Q: What does r2SCAN meta-GGA give for amorphous hafnium lanthanum zirconium oxide (La/(Hf+La+Zr) = 0.36, Zr/(Hf+La+Zr) = 0.26) (remark: a learned potential made the glass)?
A: The dielectric constant κ (static) is 21.3.

Q: What does r2SCAN meta-GGA give for amorphous aluminum hafnium tantalum oxide (Hf/(Al+Hf+Ta) = 0.36, Ta/(Al+Hf+Ta) = 0.24) (remark: a learned potential made the glass)?
A: The dielectric constant κ (static) is 15.3.

Q: What does r2SCAN with HSE06's shift give for a-As-Sb-S-Se (28 at.% Sb, 19 at.% S and 17 at.% Se, balance As) (remark: a learned potential made the glass)?
A: The n(1550 nm) is 3.553.

Q: What does r2SCAN+rVV10 give for amorphous Ga93In7 oxide (remark: a learned potential made the glass)?
A: The material density is 5.415 g/cm3, the modulus of elasticity in tension is 122 GPa, the average cation CN is 4.72, the average distance between bonded atoms is 1.914 angstrom and the ΔE_form is -1.99 eV/atom.

Q: What does r2SCAN meta-GGA give for amorphous silicon boron aluminum lithium oxide (B/(Si+B+Al+Li) = 0.25, Al/(Si+B+Al+Li) = 0.1, Li/(Si+B+Al+Li) = 0.09) (remark: a learned potential made the glass)?
A: The dielectric constant κ (static) is 4.07.

Task: estimate the r2SCAN meta-GGA result for amorphous yttrium silicon oxide (Si/(Y+Si) = 0.41) (remark: a learned potential made the glass).
Answer: dielectric constant κ (static) 12.7

Q: What does r2SCAN meta-GGA give for amorphous hafnium tantalum lanthanum oxide (Ta/(Hf+Ta+La) = 0.37, La/(Hf+Ta+La) = 0.09) (remark: a learned potential made the glass)?
A: The dielectric constant κ (static) is 20.8.

Q: What does a learned potential give for amorphous aluminum scandium silicon oxide (Sc/(Al+Sc+Si) = 0.29, Si/(Al+Sc+Si) = 0.23)?
A: The mass density ρm is 3.000 g/cm3, the atomic density (N) is 81.05 atoms/nm³ and the average cation coordination is 4.721.

Q: What does r2SCAN with HSE06's shift give for amorphous B54Zr22K15Al9 oxide (remark: a learned potential made the glass)?
A: The calculated Tauc gap energy ET is 5.78 eV and the n(633 nm) is 1.653.

Q: What does r2SCAN+rVV10 give for a-As-Se-S (28 at.% Se and 23 at.% S, balance As) (remark: a learned potential made the glass)?
A: The material density is 3.949 g/cm3, the modulus of elasticity in tension is 16.2 GPa, the mean coordination number is 2.49, the average distance between bonded atoms is 2.384 angstrom and the ΔE_form is -0.0264 eV/atom.

Task: estimate the a learned potential result for a-Se-Ge-As (28 at.% Ge and 6 at.% As, balance Se).
Answer: mass density ρm 3.978 g/cm3, atomic density (N) 31.13 atoms/nm³ and mean coordination number 2.632

Q: What does r2SCAN with HSE06's shift give for a-Se-Si-S (15 at.% Si and 14 at.% S, balance Se) (remark: a learned potential made the glass)?
A: The n(1550 nm) is 2.295.

Task: estimate the r2SCAN with HSE06's shift result for amorphous Si28Te58Se14 (remark: a learned potential made the glass).
Answer: n(1550 nm) 2.885

Task: estimate the r2SCAN with HSE06's shift result for amorphous Ge44Si23Se33 (remark: a learned potential made the glass; this method failed a lab check: Tauc gap, between like materials).
Answer: calculated Tauc gap energy ET 0.892 eV

Task: estimate the r2SCAN+rVV10 result for a-AlMgBON (24.6 at.% Al, 15.4 at.% Mg, 4 at.% B, 51.5 at.% O and 4.5 at.% N) (remark: a learned potential made the glass).
Answer: material density 2.958 g/cm3, modulus of elasticity in tension 134 GPa, average cation CN 4.42, average distance between bonded atoms 1.878 angstrom and ΔE_form -2.90 eV/atom

Q: What does r2SCAN with HSE06's shift give for a-Se-Ge-Te (9 at.% Ge and 7 at.% Te, balance Se) (remark: a learned potential made the glass)?
A: The n(1550 nm) is 2.706.